{"compound": "rutile-phase GeO2 (space group P42/mnm) with 6.25% of the Ge atoms replaced by Nb (2.2×10²¹ cm⁻³)", "system": "periodically repeated neutral dopants, lattice constants fixed at the undoped r2SCAN values, no SOC", "method": "HSE06 on r²SCAN geometries", "remark": "not checked against measurements", "mean energy of the second-lowest majority-spin Nb d level in the conduction band (above the valence band edge) [eV]": 5.67, "bottom of the second-lowest majority-spin Nb d level in the conduction band (above the valence band edge) [eV]": 5.64, "top of the second-lowest majority-spin Nb d level in the conduction band (above the valence band edge) [eV]": 5.69, "filling of the second-lowest majority-spin Nb d level in the conduction band [%]": 0.0, "share on Nb of the second-lowest majority-spin Nb d level in the conduction band [%]": 79}